DFT results

Q: What does r2SCAN+rVV10 give for a C atom (in C2H3O2; bonded to 2 O and C) of the adsorbed product of the step OH* + AcOH → OAc* + H2O on hydroxylated hexagonal La2O3(0001), with 10.0 OH per nm² (coverage 0.83 per nm²) (remark: one of several forms of this termination; the surface is metastable, as it has a lower form; the product may have lower forms)?
A: The shortest C–O bond is 1.25 Å, the largest bond length d(C–O) is 1.28 Å, the length of the C–C bond is 1.51 Å and the z − z(top heavy atom of the adsorbate-free surface) is 1.1 Å.